compound  method  remark  BDE(0 K) [eV]
gas-phase dissociation AsH2(iPr) → AsH2 + iPr  CCSD(T)//ωB97X-D3(BJ)  not checked against measurements  2.46